Simulation summary

compound  symmetry  case  theory  remark  formation energy [eV atom⁻¹]  measured
trigonal ordered K0.5Na0.5CuTe0.5Se0.5  P-3m1  superlattice, 2/2 stacking  PET-OMAD-S (machine-learned potential)  -  -0.54  -
monoclinic CeN4Sr2Zr  P2/c  superlattice, 2/2 stacking  PET-OMat-S+D3(BJ) (machine-learned potential)  -  -1.43  -
monoclinic ordered Mg0.75Zn0.25Se0.5S0.5  Pm  superlattice, 2/2 stacking  HSE06  -  -1.32  -
monoclinic AsB4P2Sb  Pm  superlattice, 2/2 stacking  r2SCAN  -  -0.10  -
monoclinic AuGeInS2Se2  C2  superlattice, 1/1 stacking  LDA  doubtful: it includes the strain energy of another functional's geometry  -0.34  -
monoclinic ordered ZnIn0.5Ga0.5PO  Pm  superlattice, 1/1 stacking  BEEF-vdW  doubtful: it includes the strain energy of another functional's geometry  -0.73  -
orthorhombic ordered Li0.5Na0.5NbSe3  Amm2  -  PET-OMat-S (machine-learned potential)  -  -0.69  -
triclinic Ag2AsS2Se2Sn  P1  superlattice, 1/1 stacking  r2SCAN  -  -0.19  -
monoclinic ordered In2Te0.5S0.5  C2/m  superlattice, 2/2 stacking  r2SCAN  -  -0.32  -
monoclinic ordered Ba0.5Sr0.5NiSn  Cm  superlattice, 1/1 stacking  LDA  doubtful: it includes the strain energy of another functional's geometry  -0.44  -
Nb2V2CrMoAl2  Pmn21  2 + 2 superlattice  r2SCAN  -  -0.11  -
tetragonal MnNi3Pt4  I4/mmm  -  vdW-DF2  doubtful: it includes the strain energy of another functional's geometry  -0.02  -
ZrGeO4  I41/amd  -  HSE06  -  -2.71  -
monoclinic AuIr3Ni  P2/m  superlattice, 1/1 stacking  PBEsol  -  0.18  -
tetragonal GaIr2Mo  P4/mmm  -  BLYP  doubtful: it includes the strain energy of another functional's geometry  -0.25  -
orthorhombic CrFeIrPt  Pmm2  superlattice, 1/1 stacking  PBEsol  not the ground state; doubtful  -0.17  -
tetragonal Al2CdTi  P4/mmm  -  MACE-MPA-0 (machine-learned potential)  -  -0.22  -
tetragonal Au2KP  I-42d  -  SCAN  doubtful: it includes the strain energy of another functional's geometry  -0.47  -
orthorhombic ordered In2Te0.25Se0.25S0.5  Pmm2  superlattice, 1/1 stacking  PET-MAD-S 1.6 (machine-learned potential)  -  -0.35  -
trigonal ordered Sr0.5Ca0.5AuBi  P3m1  superlattice, 1/1 stacking  optB86b-vdW  doubtful: it includes the strain energy of another functional's geometry  -0.72  -
tetragonal AlNb  I41/amd  -  PBEsol  -  -0.20  -
rhombohedral CHf2Se  R3m  -  MACE-MPA-0 (machine-learned potential)  -  -1.17  -
Au2Al  Pnma  -  PET-OMat-S (machine-learned potential)  -  -0.34  Au2Al (γ): formation enthalpy = -104.7 kJ/mol
MoPt2-type Ni2V  -  -  r²SCAN+rVV10  -  -0.23  -